Al1 Pd2 Sc1 Sr1 in I-4m2, (100) face, 8.5 Å film | DFT (PBEsol) | surface energy: 1.13 J m-2
tetragonal SrTiO3 in I4/mcm, Y substituting for Sr, 1 in 8 | r2SCAN meta-GGA | substitution energy E_sub: -0.39 eV
Fe1 Mg2 O6 Ta1 in R3, Cl_O (site 1 of 2), 16.7% Cl | PBEsol+SOC (remark: not the ground state) | calculated widest gap in the density of states around E_F: 1.353 eV | calculated highest occupied to lowest unoccupied eigenvalue gap: 0.121 eV
Co1 Ni1 Ru1 in Pmm2, (010) face, 12.5 Å film | vdW-DF-cx | magnetic moment: 0.57 μB/atom
Cr1 Mn2 Ni1 in Fm-3m, (110) face, 4.0 Å film | DFT (PBEsol) (remark: doubtful) | surface energy: 2.37 J m-2
Ti2ZnN in P63/mmc, Ir substituting for Zn, 1 in 8 | r2SCAN meta-GGA | lattice parameter a: 2.989 Å | cell parameter along the c axis: 13.32 Å | doped-site bond distance d_avg, averaged over the 12 nearest neighbours: 2.863 Å | ΔV/V (per-atom volumes): -0.933 %
K2 Pd3 Te4 in Fmmm, Se_Te, 1 in 16 | HSE12 | calculated widest gap in the density of states around E_F: 1.237 eV | calculated highest occupied to lowest unoccupied eigenvalue gap: 1.237 eV
Mg1 S8 Ti4 in R-3m, P_S (3-fold site), 1 in 32 | HSE06 hybrid DFT | substitution energy E_sub: 1.73 eV